r2SCAN run on CaYZn2 intermetallic (P4/mmm) finished: mean Bader charge (Ca) = 1.30 e, mean Bader charge (Y) = 1.47 e, mean Bader charge (Zn) = -1.38 e
r2SCAN run on MnTa3S8 (P63mc) finished: net moment = 0.4 μB per atom
r2SCAN+rVV10 run on B2S3 (R-3c) finished: electrons per atom (filled shells, B 2p) = 2.3, electrons per atom (filled shells, S 3p) = 4.2, band centre from the valence band top (filled shells, S 3p) = -2.65 eV
r2SCAN+rVV10 run on RbPbPaS4 (Imma) finished: mean Bader charge (Rb) = 0.82 e, mean Bader charge (Pb) = 1.06 e, mean Bader charge (Pa) = 2.33 e, mean Bader charge (S) = -1.06 e
r2SCAN run on BaLaIrO6 (P312) finished: electrons per atom (filled shells, Ba 5p) = 5.9, band centre from the Fermi level (filled shells, Ba 5p) = -11.19 eV, electrons per atom (filled shells, La 5d) = 1.1, band centre from the Fermi level (filled shells, La 5d) = -3.25 eV, electrons per atom (filled shells, La 4f) = 0.3, band centre from the Fermi level (filled shells, La 4f) = -1.98 eV
r2SCAN+U shifted to the HSE06 gap run on CdUF6 (Fm-3m) finished: refractive index at long wavelengths = 1.43, electronic permittivity = 2.03, refractive index at 589 nm = 1.44, Abbe number = 61, onset of direct absorption at 1 per μm = 6.07 eV, calculated onset above band gap = 2.55 eV
r2SCAN run on Nb3V2W2 (C2/m) finished: reflectance (450 nm) = 56 %, reflectance (550 nm) = 57 %, reflectance (633 nm) = 60 %, reflectance (650 nm) = 60 %
r2SCAN+U shifted to the HSE06 gap run on Fe5O7 (iron oxide) (Cm) finished: refractive index at long wavelengths = 2.56, electronic permittivity = 6.57, refractive index at 589 nm = 2.48, birefringence at long wavelengths = 0.168, birefringence at 589 nm = 0.988, onset of direct absorption at 1 per μm = 1.45 eV